crystal  space group  case  method  result
ordered Hf0.5Zr0.5NbN2  C2/m, monoclinic  F_N (next to 2 Hf, 3 Nb and 1 Zr), 4.17% F-doped  r2SCAN meta-GGA  near-Fermi-level density of states (DOS, window half-width ≈ 0.4 eV) 0.276 states/eV per atom
CaMg2Zn9  C2/m, monoclinic  -  BEEF-vdW  near-Fermi-level density of states (DOS, window half-width ≈ 0.4 eV) 0.283 states/eV per atom
Zr3Co2PdAl3  P31m, trigonal  Al_Co^{0}, periodic cell with 27 atoms  HSE06 hybrid DFT  near-Fermi-level density of states (DOS, window half-width ≈ 0.4 eV) 0.307 states/eV per atom
LaHfNbN3  P21/m, monoclinic  V_Nb^{0}, periodic cell with 24 atoms  HSE06 hybrid DFT  near-Fermi-level density of states (DOS, window half-width ≈ 0.4 eV) 0.168 states/eV per atom
Cu7Si  Fm-3m  -  HSEsol  near-Fermi-level density of states (DOS, window half-width ≈ 0.4 eV) 0.187 states/eV per atom
hexagonal Fe3Sn  -  Mg_Sn, substitution level 1/6  r2SCAN+rVV10  near-Fermi-level density of states (DOS, window half-width ≈ 0.4 eV) 0.516 states/eV per atom; spin polarization near the Fermi level -31.01 %; highest spin moment of any atom 2.769 Bohr magnetons
FeCoGaSi  F-43m, cubic  -  r2SCAN+rVV10  near-Fermi-level density of states (DOS, window half-width ≈ 0.4 eV) 0.563 states/eV per atom
Nb4Mo3Fe  Pmmm, orthorhombic  W_Mo (14-fold site), substitution level 1/12  DFT (PBEsol)  near-Fermi-level density of states (DOS, window half-width ≈ 0.4 eV) 0.702 states/eV per atom; spin polarization near the Fermi level 7.11 %; highest spin moment of any atom 0.529 Bohr magnetons